compound	symmetry	theory	remark	net spin moment [μB per atom]
GdO	Fm3̄m	DFT (r2SCAN)	-	0.00
AlSiCN	Pmc21	hybrid DFT (HSE06)	-	0.00
Sn₂Ni₂Sm	P4/nmm	DFT (r2SCAN)	4f moments left out	0.00
Heusler Mn2VGe	Fm-3m	DFT-PBEsol	-	0.23
V₂As₄O₁₅	P2₁	DFT (r2SCAN)	-	0.00
Ca3Co4Ga4	I-43m	DFT (r2SCAN)	-	0.00
TlZr₄C₃	P6₃/mmc	DFT-PBEsol	-	0.00
Mn3Fe3Si2	R3m	DFT (r2SCAN)	the magnetic order is undecided	0.00
rock-salt ScP	Fm3̄m	r2SCAN+rVV10	-	0.00
ZrGe16Si15S48	P1	r2SCAN+rVV10	-	0.00
α-VNaO₃	-	r2SCAN+rVV10	-	0.00
Sr7Mg16CdP16	Cm	r2SCANh	-	0.00
Sn₃In₈TcMg₄As₁₆	I4̄m2	r2SCAN+rVV10	-	0.00
Nb₃C₂	Immm	DFT (r2SCAN)	-	0.00
CdAg₂GeTeSe₃	P1	r2SCAN+rVV10	-	0.00
Zr₅HfN₅	C2/m	r2SCANh	-	0.00
IrLa₂O₆	P2₁2₁2₁	DFT (r2SCAN)	-	0.00
Rh₂LaB₂	Fddd	DFT (r2SCAN)	-	0.00
Mn₂O₄B	P2₁/c	r2SCAN+U	-	0.00
Ti₃CSb	Imma	DFT (r2SCAN)	-	0.00
Ta₄Ag₂O₁₁	R3̄c	DFT (r2SCAN)	-	0.00
RhAcSr	R3̄m	rev-vdW-DF2	-	0.00
GaSc₂Te	P6₃/mmc	r2SCAN+rVV10	-	0.00
ZrGe₂O₆	P4₂/mnm	DFT (r2SCAN)	-	0.00
Ba6Ru3O14	P3	DFT (r2SCAN)	-	0.00
Nb3N2	Immm	r2SCAN+rVV10	-	0.00
HfVGa	Imma	r2SCAN+rVV10	-	0.09
CrSeCl	Pmmn	r2SCAN+rVV10	the magnetic order is undecided	1.00
NiMn2Se4	Fd-3m	DFT (r2SCAN)	-	0.86
Mg₃B₂O₆	Pnnm	r2SCAN+rVV10	-	0.00
VPbTeO₆	P3̄1c	DFT (r2SCAN)	-	0.00
Sn₃Ir₂	P6₃/mmc	DFT-PBEsol	-	0.00